Ag₄S₃O₃ (P1); DFT (PBEsol); heat of formation: 0.11 eV per atom
Ti₂Se (P6₃/mmc); optB86b-vdW (remark: doubtful: it includes the strain energy of another functional's geometry); heat of formation: -0.75 eV per atom
TiTa2Si2 (P4/mbm); DFT (PBEsol); heat of formation: -0.74 eV per atom
Ti₄PdPt₃Ge₄ (P4̄3m); AM05; heat of formation: -0.82 eV per atom
Nb₄ZnGaC₂ (P6̄m2); SevenNet-0 (machine-learned potential); heat of formation: -0.48 eV per atom
Ti2YS (R3m); DFT (PBEsol); heat of formation: -0.66 eV per atom
AuCoP (F4̄3m); RPA@PBEsol (remark: doubtful: it includes the strain energy of another functional's geometry); heat of formation: 0.21 eV per atom
tetragonal bismuth oxyiodide (P4/nmm); PBEsol+D3; heat of formation: -1.38 eV per atom
LaZn3Si (I4mm); DFT (PBEsol); heat of formation: -0.48 eV per atom
AuAgSn (P4/nmm); hybrid DFT (HSE06); heat of formation: -0.07 eV per atom
Y₆ZnGeN₈ (P4̄2m); DFT (r2SCAN); heat of formation: -1.20 eV per atom
Au₂CdGeTe₄ (I4̄2m); DFT (r2SCAN); heat of formation: -0.15 eV per atom
KNa2TlBr4 (P2/m); SCAN (remark: doubtful: it includes the strain energy of another functional's geometry); heat of formation: -1.70 eV per atom
YAgSe₂ (P2/m); DFT (r2SCAN); heat of formation: -1.43 eV per atom
RbTl₂CO₃F (P2₁/m); DFT (r2SCAN); heat of formation: -1.65 eV per atom
SrMgCu₂As₂ (P3̄m1); TM (remark: doubtful: it includes the strain energy of another functional's geometry); heat of formation: -0.59 eV per atom
Hf2N (P-3m1); BEEF-vdW; heat of formation: -1.19 eV per atom
NiCu₂Al₃ (P3̄m1); DFT (LDA); heat of formation: -0.39 eV per atom
Ba₂Sc₂P₂N (I4/mmm); DFT (PBEsol); heat of formation: -1.38 eV per atom
ScCo2Zr (Fm-3m); hybrid DFT (HSE06); heat of formation: -0.53 eV per atom
InCoF₆ (R3̄); DFT (r2SCAN); heat of formation: -2.44 eV per atom
Zr₂HfN (Immm); DFT (PBEsol); heat of formation: -1.01 eV per atom
InSbSe₂ (P4/mmm); MS-B86bl (remark: doubtful); heat of formation: -0.16 eV per atom
PtRhAl2 (I-4m2); MS-PBEl; heat of formation: -0.94 eV per atom